First-principles data

Calculations on Cs4Sn2Te7 (space group #15) with r2SCAN+rVV10 yield a calculated Kane energy EP of the lowest direct interband transition of 0.30 eV.